Calculated properties

Crystal, Symmetry, Method, Unit cell dimension a [Å], c [Å], experiment
chalcopyrite CuInS2, I-42d, optB86b-vdW, 5.535, 11.160, "a = 5.55, c = 11.08 Å (chalcopyrite)"
CoGa3, P4_2/mnm, HSE06+D3, 6.115, 6.242, "a = 6.26, c = 6.48 Å (CoGa3 type, tP16)"